Formula & Symmetry & Case & Method & Remark & Result \\
\hline
amorphous phase of In-Ga-Zn-O with 1:3:2 cation stoichiometry & - & Zn atom (neighbours O at 1.88, 1.95, 2.03 and 2.05 Å; nearest metal Zn at 2.79 Å; 4.51 Å from the defect) at an O vacancy (charge +1; the missing O was bonded to 3 Ga; nearest metals Ga at 1.7 Å, Ga at 1.7 Å, Zn at 3.1 Å, Ga at 3.3 Å and Zn at 3.3 Å) & LAK on r2SCAN geometries & not checked against measurements; a learned potential made the glass; the isotropic part lacks core polarization; this form is never the stable one in HSE06 & a_iso(⁶⁷Zn) 9.2 MHz; ⁶⁷Zn hyperfine coupling A_xx (smallest-magnitude principal value) 8.1 MHz; ⁶⁷Zn hyperfine principal value (intermediate in magnitude) 8.4 MHz; principal ⁶⁷Zn hyperfine coupling constant of largest magnitude 11.2 MHz \\
formation of the NbCl4⁺/F⁻ ion pair in electron collisions with free NbFCl4 molecules & - & - & r2SCAN-D4//ωB97X-D3(BJ) & not checked against measurements & thermochemical threshold at 0 K 9.06 eV \\
pre-reaction complex of the gas-phase ligand exchange Al(CH3)2Cl + Zn(C2H5)2 → Al(C2H5)(CH3)Cl + Zn(C2H5)(CH3) & - & singlet & PBE0-D3(BJ)//ωB97X-D3(BJ) & not checked against measurements & ΔH_298 with respect to the isolated reactants -65.7 kJ/mol \\
In3AlAs4 & P-43m & Zn on Al's site, an ordered alloy & HSE & not checked against measurements & max. stable charge state q 0.00 e; lowest stable charge state q -1 e \\
gaseous IrMe(CO)4 & - & name: tetracarbonyl(methyl)iridium & r2SCAN-D4//ωB97X-D3(BJ) & not checked against measurements & ionisation energy (vertical) 8.91 eV; ionization energy (adiabatic) 8.10 eV; EA_adiab 0.80 eV; E(neutral) − E(anion) at the anion's equilibrium geometry 1.90 eV \\
tetragonal (P42/nmc) HfO2 with Ti on 12.5% of the cation sites & - & stress-free, one quasi-random Hf28Ti4O64 cell & r2SCAN+rVV10 & not checked against measurements; the tetragonal cell is distorted, and is tetragonal only on average; the cell is held, and may deform if free; the atoms moved further after the cell was relaxed, which leaves some stress & orientationally averaged ε_∞ 4.91 \\
gaseous Ti(NMe2)2⁻ & - & doublet, anion of: bis(dimethylamido)titanium & ωB97X-D3(BJ) & - & distance from the titanium centre to a ligand nitrogen atom 1.960 angstrom; angle between two Ti–N bonds 128 deg \\
bcc W & - & Co_W & RPBE & - & on-site magnetic moment of the solute 1.7 Bohr magnetons; total magnetization change on defect formation 2.3 Bohr magnetons \\
perovskite-type SrSnO3 & - & (111) film at -2% biaxial strain, space group P21/c, pseudocubic axes a ≤ b ≤ c & GGA-PBEsol & the same calculation in r2SCAN+rVV10 missed its lab check; r2SCAN+rVV10 missed a lab check of how strain shifts anatase's soft mode & soft-mode frequency ω_s in the a direction 146 1/cm; soft-mode frequency along the b axis 228 1/cm; soft-mode frequency ω_s in the c direction 228 1/cm; fractional soft-mode contribution to ε_ion along a 0.20; ratio of the soft-mode dielectric strength to the ionic permittivity along b 0.15; relative weight of the soft mode in the phonon part of the permittivity (E ∥ c) 0.15 \\
perovskite-type SrTiO3 with 2 Ga on the Ti sublattice and 1 vacancy on the O sublattice per 8 formula units & - & lowest arrangement found, stress-free, space group Pmm2, pseudocubic axes a ≤ b ≤ c, single domain at 0 K and fixed strain & DFT-LDA & the same calculation in r2SCAN+rVV10 missed its lab check; the cell is polar, so this may be a frozen ferroelectric's response; omits the quantum motion that keeps real SrTiO3 non-polar & large-signal ε_r (E ∥ c, ±1 MV/cm) 137; P_c(E_c = 1 MV/cm) − P_c(0) for a field along c 12.07 μC cm⁻²; energy storage density at 1 MV/cm along c 4.92 J/cm³ \\
H at the bcc Mo Σ11 (332)[1-10] symmetric tilt boundary & - & one solute atom per 0.93 nm² & GGA-PBEsol & only its sign in r2SCAN was checked against measurements & solute-induced change in the work of separation per solute atom in the Rice-Wang model, lowest-energy site on either fracture surface (negative = embrittling) -0.45 eV \\
isolated neutral Sc–Sn atom pair & - & lowest electronic state found, relative to the separate atoms & scalar-relativistic LDA & not checked against measurements & interaction potential at an internuclear distance of 0.6 Å 1018.8 eV; interaction potential at an internuclear distance of 0.7 Å 589.6 eV; interaction potential at an internuclear distance of 0.8 Å 361.8 eV; interaction potential at an internuclear distance of 0.9 Å 233.3 eV; interaction potential at an internuclear distance of 1 Å 155.5 eV; interaction potential at an internuclear distance of 1.1 Å 105.0 eV \\
bare Ru(0001) vs. methylated a-SiO2 as a SiOCH model (2.8 nm⁻² Si-CH3, 1.4 nm⁻² OH) & - & initial uptake of dicarbonyl(cyclopentadienyl)cobalt after the inhibitor bis(dimethylamino)dimethylsilane (100 Pa; a layer with a one-molecule gap in each cell wherever it stays, which leaves SiOCH with none), precursor at 10 Pa & transition-state theory on optB88-vdW//r2SCAN+rVV10 (no better than guessing on published processes) & r2SCAN+rVV10 missed its lab check on sticking probabilities; first steps on ideal surfaces, not a film's selectivity; one patch of a glass that a learned potential made; the slab may have a lower form; this approach missed its lab check on selectivity; uptake on Ru(0001) may be too high & base-10 logarithm of the uptake rate on Ru(0001) relative to SiOCH at 150 °C 15.0; base-10 logarithm of the uptake rate on Ru(0001) relative to SiOCH at 250 °C 12.6; base-10 logarithm of the uptake rate on Ru(0001) relative to SiOCH at 350 °C 11.3 \\
a-InGaZnO4 (cooling rate 3 K/ps) & - & Ga atom (neighbours O at 1.80, 1.84 and 1.93 Å; H at 1.65 Å; nearest metal Zn at 3.05 Å; 1.65 Å from the defect) at an O vacancy holding one H (charge +1; as H on metal; the missing O was bonded to 1 In, 1 Ga and 2 Zn; nearest metals Ga at 1.9 Å, Zn at 2.1 Å, Zn at 2.5 Å, In at 2.6 Å and Ga at 3.5 Å) & r²SCAN & not checked against measurements; a learned potential made the glass; without the cell's charged background, about 0.2 eV higher per unit of positive charge; with the core hole its sign may differ & Ga 1s binding energy shift in the initial-state approximation, relative to the Ga mean in the pristine film 0.15 eV; Ga 1s BE shift (initial state only, same atom, defective minus pristine) 0.27 eV \\
tetragonal PbTiO3 & P4mm & Ni_Pb & HSE & this method missed its lab check on levels & zero-phonon energy for hole capture at a centre of charge -1 2.31 eV; relaxation energy for hole capture in charge state -1 1.30 eV; average phonon energy ⟨ħω⟩ for hole trapping at a defect of charge -1 64 meV; lower bound on the HR factor for hole capture at charge -1 20.2; classical nonradiative hole-trapping barrier (defect charge -1 before capture) 0.20 eV; peak emission energy E_em for hole capture at charge -1 (if radiative) 1.01 eV \\
clean Si(001)-2×1 with −1.5% in-plane biaxial strain & - & reaction Te (adatom) + Si (top layer) → Te (top layer) + Si (adatom) (incorporation of an adatom), 2.29 nm² cell & RPBE//r2SCAN+rVV10 & not checked against measurements & incorporation energy E_inc, negative for favourable incorporation 0.41 eV \\
HfO2 in the polar orthorhombic phase (space group Pca2_1, No. 29) with uncompensated V_O on 1.56% of O sites & - & (001) film at +2% biaxial strain, Hf32O63 cell, single domain, axis 1 the long one and 3 along the polarization as counted from fluorite & r²SCAN & not checked against measurements & elastic stiffness C11 245 GPa; elastic stiffness C22 379 GPa; elastic stiffness C33 358 GPa; elastic stiffness C23 108 GPa; elastic stiffness C13 63 GPa; elastic stiffness C12 74 GPa \\
monoclinic AuAl & P21/m & complex of one Al atom on an Au site and one Au vacancy, cell with β = 92° & r²SCAN & not checked against measurements & complex binding energy (positive means attraction) for Au vacancy and Al on Au's site 0.15 eV \\
an isolated pair of neutral Sr and Sn atoms & - & lowest electronic state found, classical scattering by the repulsive part of the potential, by centre-of-mass energy & scalar-relativistic Hartree-Fock & not checked against measurements & momentum-transfer cross section at 100 eV 5.53 Å²; momentum-transfer cross section at 300 eV 3.34 Å²; momentum-transfer cross section at 1000 eV 1.84 Å²; momentum-transfer cross section at 3000 eV 0.968 Å² \\
YAl2Si2 & P-3m1 & r2SCAN structure & LAK + Boltzmann transport with a constant mean free path & the same calculation in r2SCAN missed its lab check; so anisotropic that a polycrystal's value can lie far from the mean & ordinary R_H at 295 K (H ∥ a, low-field limit, negative if electron-like) -7.40 ×10⁻¹⁰ m³/C; ordinary weak-field Hall coefficient at 295 K with the field along the c axis (negative for electron-like carriers) -2.77 ×10⁻¹⁰ m³/C; orientationally averaged weak-field ordinary Hall coefficient at 295 K -5.86 ×10⁻¹⁰ m³/C \\
β-Si3N4 & - & (Si_N + Al_Si) complex, charge +2, C1 symmetry, atom: the defect's Al, with 4 N as neighbours & r²SCAN & - & on-site IFC along the stiffest principal axis (rest of the lattice fixed) 31.9 eV/Å²; self-force constant along the middle principal axis with the rest of the lattice frozen 23.6 eV/Å²; minimum principal value of the onsite force-constant tensor Φ_ii (all other atoms clamped) 12.7 eV/Å² \\
amorphous phase of In-Ga-Zn-O with 1:1:2 cation stoichiometry & - & O atom (bonded to 2 In and 2 Zn; 2.96 Å from the defect) at an O vacancy holding one H (charge +1; as H on metal; the missing O was bonded to 2 In and 2 Zn; nearest metals Zn at 1.8 Å, In at 2.1 Å, In at 2.3 Å, Zn at 2.5 Å and In at 3.1 Å) & LAK on r2SCAN geometries & such values missed their lab check; a learned potential made the glass & ¹⁷O quadrupole coupling C_Q (eQV_zz/h) -3.78 MHz \\
zinc-blende GaP & F-43m & interstitial P, in its lowest form at each charge & HSE & it may have changed its form; a charge isn't stable at this strain; not checked against measurements & (+1/0) transition level above the valence band maximum under +2% biaxial (001) in-plane strain, for the lowest-energy orientation 1.105 eV \\
Ir cluster with 4 atoms on Cu(111) & - & lowest form found, unreacted with the surface & GGA-PBEsol & the same calculation in r2SCAN+rVV10 missed its lab check; a larger cell may hold a lower, longer shape & E_b/n relative to isolated adatoms (positive = attractive) 1.49 eV; energy to remove one atom from the cluster as an isolated adatom 2.49 eV; energy per atom relative to the bulk metal 1.99 eV; cohesive energy per atom of the adsorbed cluster, including its bonding to the surface, vs. free atoms (positive = bound) 6.39 eV; energy cost of dividing into two surface-bound clusters with 2 and 2 atoms 2.88 eV \\